Calculated properties

Compound	System	Theory	Remark	Enthalpy of mixing from the two-dimensional end members SnPtS4 and SnPtSe4 of the same structure type [meV atom⁻¹]
SnPtSe2S2	two-dimensional crystal	DFT (r2SCAN)	doubtful: it includes the strain energy of another functional's geometry	22.14